crystal; space group; system; theory; remark; result; lab value
zinc-blende CdO (110) surface; -; 7.3-Å-thick slab; PBE+D3; -; surface energy 1.09 J/m²; CdO (Fm-3m): mean surface energy = 0.5 J/m² (rough surface enthalpy from heat of dissolution of powder, heat of solution calorimetry)
NbSSe; R3m; sheet, 4 layers; PBE; -; density of states within about 0.2 eV of the Fermi level 0.880 states/eV per atom; -
rhombohedral CdPbSSe (11-20) surface; R3m; 4.1-Å-thick slab; vdW-DF-cx; -; electron affinity 3.17 eV; -
InN; F-43m; (110) surface, 7.1 Å film; LDA; -; ionization potential 5.55 eV; -
orthorhombic ordered Hf0.5Ti0.5N (010) surface; Pmmn; 6.6-Å-thick slab; PBEsol; -; work function 2.48 eV; -
rhombohedral tantalum niobium carbide Ta2Nb2C3; R3m; Mn_Nb defect (3-fold site), 1 out of 8; PET-OMat-S (machine-learned potential); -; substitution energy 1.07 eV; -
orthorhombic scandium tantalum gallium arsenide ScTaGa2As2 (110) surface; F222; 4.4-Å-thick slab; PBEsol; -; surface energy 0.96 J/m²; -
monoclinic Ge2Sb2Te5; Cm; -; PBEsol; -; "density 6.380 g/cm³; mean distance to the nearest neighbour 2.844 Å; lattice constant a 13.32 Å; lattice constant b 5.996 Å; lattice constant c 9.413 Å; β of the conventional cell 134.7 °"; Ge2Sb2Te5 (phase not stated): density = 6.15 g/cm³ (approximate)
rhombohedral ordered CdS0.5Se0.5 (11-20) surface; R3m; 4.3-Å-thick slab; HSE06@PBE; -; electron affinity 3.69 eV; -
monoclinic CoGe; C2/m; (100) surface, 17.4 Å film; PBE; -; "mean distance to the nearest neighbour 2.380 Å; distance between the film's outermost nuclei 15.99 Å; shortest distance between two atoms 2.304 Å"; -
rucklidgeite (PbBi2Te4); R-3m; -; optB86b-vdW; -; hole mass (harmonic mean over directions) 0.186 m_e; -
monoclinic Bi3SbS2Te4; Cm; -; PBEsol+D3(BJ); -; hole mass (harmonic mean over directions) 0.178 m_e; -
gray antimony (Sb); -; (11-20)-oriented surface, 17.3-Å-thick slab; PBEsol; -; "mean distance to the nearest neighbour 2.856 Å; distance between the film's outermost nuclei 14.73 Å; shortest distance between two atoms 2.800 Å"; -
cubic iridium silicide IrSi2; Fm-3m; -; vdW-DF-C09; doubtful: it includes the strain energy of another functional's geometry; formation energy -0.46 eV per atom; -
MgCd2Cl6; P-31m; sheet, 2 layers; HSE06@PBE; -; calculated smallest direct gap 5.387 eV; -
trigonal titanium cobalt nickel silicide TiCoNiSi6; P3m1; Cu_Co defect, 1 out of 4; PBE; -; substitution energy 2.06 eV; -
tetragonal Sn4PbSeTe4; I4mm; -; PBE; -; volume 32.8 Å³ per atom; -
β-Si3N4; P63/m; -; PBEsol; -; calculated band gap 4.18 eV; Si3N4 (amorphous): band gap = 5.0 eV (298 K)
rhombohedral indium gallium oxide InGaO3; R3c; -; PBEsol; -; energy of mixing from In2O3 and Ga2O3 in the R-3c structure 21.30 meV/atom; -
orthorhombic rhodium platinum oxide RhPtO4; Cmmm; In_Rh defect, 1 out of 4; PBEsol; doubtful; substitution energy -1.12 eV; -
cubic ordered Al0.75Ga0.25As; P-43m; In_Ga defect, 1 out of 4; PBEsol; -; "lattice constant a 5.702 Å; mean distance from the doped site to its 4 nearest neighbours 2.608 Å; change in volume per atom 1.302 %"; -
orthorhombic ordered Hf0.5Zr0.5O2 (100) surface; Pmmn; 7.1-Å-thick slab; PBE; -; ionization potential 5.93 eV; -
C11b AlCr2 (110) surface; -; 6.2-Å-thick slab; SevenNet-l3i5 (machine-learned potential); -; surface energy 2.63 J/m²; -
Li4AuCuSb2; R3m; (11-20) surface, 9.0 Å film; LDA; -; electron affinity 3.29 eV; -
Ru4PdNi3Si4; Pm; neutral Pd-on-Si antisite (next to 2 Ni, 2 Pd and 5 Ru), 24-atom cell, from the pure elements; r2SCAN; -; formation energy 2.83 eV; -
tetragonal ordered AlSb0.8As0.2; I-4; -; PBE; -; volume 28.8 Å³ per atom; -
orthorhombic titanium molybdenum telluride TiMoTe4; Pmn2_1; two-dimensional crystal, 1-layer; LDA; -; density of states within about 0.2 eV of the Fermi level 0.802 states/eV per atom; -
orthorhombic ordered NiGe0.5Si0.5; Pmc2_1; -; r2SCAN; -; density of states within about 0.2 eV of the Fermi level 0.280 states/eV per atom; -
rhombohedral graphite (C); R-3m; neutral V_C defect, 32-atom simulation cell, -0.75% equibiaxial strain parallel to (0001); HSE03; -; largest spin moment on one atom 0.002 μB; -
trigonal tantalum nitride Ta2N; P-31m; -; PBE; -; density of states within about 0.4 eV of the Fermi level 0.371 states/eV per atom; -
trigonal cobalt nickel silicide CoNi2Si6; P-3m1; -; PBE; -; volume 13.1 Å³ per atom; -
orthorhombic iron nickel boride FeNiB2; Pmn2_1; -; LDA; doubtful; density of states within about 0.2 eV of the Fermi level 0.325 states/eV per atom; -